{"formula": "HfZr4TiN6", "sg": "Pm, #6", "case": "O substitutional on N (next to 2 Ti and 4 Zr), substituted fraction x = 1/12", "xc": "r2SCAN", "DOS within ~0.4 eV of E_F [states/eV per atom]": 0.344}
{"formula": "C49-titanium disilicide", "case": "Sb substitutional on Si (12-fold site), substituted fraction x = 1/36", "xc": "r2SCAN", "DOS within ~0.4 eV of E_F [states/eV per atom]": 0.288}
{"formula": "Zn2CdTe3", "sg": "Cmc21, #36", "case": "neutral Cd antisite on the Zn site, 36-atom supercell, referenced to the pure elements", "xc": "LDA", "remark": "doubtful: it includes the strain energy of another functional's geometry", "defect formation energy [eV]": 0.02}
{"formula": "Nb4AlB", "sg": "P4/mcc", "case": "neutral B-on-Al antisite, 24-atom cell", "xc": "r2SCAN", "mean outward displacement of first-shell atoms from the defect site [Å]": -0.077, "maximum host-atom displacement [Å]": 0.079}
{"formula": "BaSrCrO4(010) slab", "sg": "P21/m, #11", "case": "11.5 Å thick film", "xc": "PBEsol", "ionization potential [eV]": 2.93}
{"formula": "Ca2ScTaO6", "sg": "Fm-3m, #225", "xc": "HLE16", "remark": "doubtful", "reciprocal of the direction-averaged inverse hole effective mass [m0]": 1.624}
{"formula": "D022 NbAl3", "sg": "I4/mmm", "case": "(100) surface, 7.6 Å film", "xc": "HSE06", "calculated energy gap [eV]": 0.00, "expt.": "bulk NbAl3 (tI8 (Al3Ti type), I4/mmm): band gap = 0 eV (a metal, no gap)"}
{"formula": "L12 TiPt3", "case": "Ru substitutional on Ti, substituted fraction x = 1/8", "xc": "PBEsol", "remark": "doubtful", "DOS within ~0.4 eV of E_F [states/eV per atom]": 0.649}
{"formula": "NiCu2", "sg": "P-3m1", "case": "(0001) surface, 12.2 Å film", "xc": "r2SCAN+rVV10", "calculated energy gap [eV]": 0.00}
{"formula": "SiGe3N4O2", "sg": "P1, #1", "case": "neutral O-site vacancy (next to 2 Ge), supercell of 30 atoms", "xc": "B1WC", "calculated largest energy gap near the Fermi level [eV]": 4.308, "calculated HOMO-LUMO energy gap ΔE_HL [eV]": 4.308}
{"formula": "La2IrRhP2O2", "sg": "P-4m2, #115", "case": "neutral O-site vacancy (site 2 of 2), supercell of 32 atoms", "xc": "r2SCAN", "DOS within ~0.4 eV of E_F [states/eV per atom]": 0.468}
{"formula": "Ge2Te2S", "sg": "Cmc21", "case": "(100) surface, 7.7 Å film", "xc": "LDA", "DOS within ~0.2 eV of E_F [states/eV per atom]": 0.434}
{"formula": "Ti2NbCo", "case": "(110)-oriented film, film thickness ~8 Å, plane indexed on the ordered lattice, Fe replacing the outermost Co atoms", "xc": "PBEsol", "DOS within ~0.2 eV of E_F [states/eV per atom]": 0.967}
{"formula": "Co2AgAl(11-20) slab", "sg": "P3m1, #156", "case": "8.1 Å thick film", "xc": "v2-sregTM", "calculated energy gap [eV]": 0.00}
{"formula": "α-cristobalite silica(101) slab", "case": "12.3 Å thick film", "xc": "WC", "ionization potential [eV]": 8.21, "expt.": "SiO2 (amorphous): ionisation energy = 9.4 eV"}
{"formula": "Sc3HfCu2(110) slab", "sg": "P4/mmm, #123", "case": "9.0 Å thick film", "xc": "HSE06", "work function Φ [eV]": 3.37}
{"formula": "CdZn7S6Se2", "sg": "P3m1, #156", "case": "neutral Li interstitial, supercell of 48 atoms", "xc": "HSE06", "calculated largest energy gap near the Fermi level [eV]": 2.399, "calculated HOMO-LUMO energy gap ΔE_HL [eV]": 0.000}
{"formula": "Ti4MnSe8", "sg": "I-4m2, #119", "xc": "PBEsol", "DOS within ~0.4 eV of E_F [states/eV per atom]": 0.645, "spin polarisation near the Fermi level [%]": 27.56, "largest local magnetic moment (spin contribution) [Bohr magnetons]": 3.929}
{"formula": "FePd9Sn2", "sg": "P4/mmm, #123", "xc": "HSE12s", "largest local magnetic moment (spin contribution) [Bohr magnetons]": 4.073}
{"formula": "Na2ThF6", "sg": "P-31m", "xc": "PBEsol", "remark": "without LO-TO splitting", "top zone-centre optical mode [cm^-1]": 511}
{"formula": "Na4OI2(100) slab", "sg": "I4/mmm, #139", "case": "6.9 Å thick film", "xc": "HISS", "remark": "doubtful: it includes the strain energy of another functional's geometry", "surface energy [J/m2]": 0.28}
{"formula": "HgZn4Te5", "sg": "I-4m2, #119", "case": "neutral Zn-site vacancy (site 1 of 2), supercell of 30 atoms", "xc": "r2SCAN", "remark": "doubtful: the moment doesn't fit the electron count, so bands are partly filled on this k-mesh", "total spin magnetic moment of the cell [Bohr magnetons]": 1.185, "largest local magnetic moment (spin contribution) [Bohr magnetons]": 0.112}
{"formula": "Ca3Pt2Ge3", "sg": "P21/m, #11", "case": "neutral Pt interstitial, supercell of 32 atoms", "xc": "r2SCAN", "maximum host-atom displacement [Å]": 0.402}
{"formula": "barium thioaluminate (BaAl2S4)", "sg": "P4/nbm, #125", "xc": "HSE06", "average volume per atom [A^3/atom]": 25.8}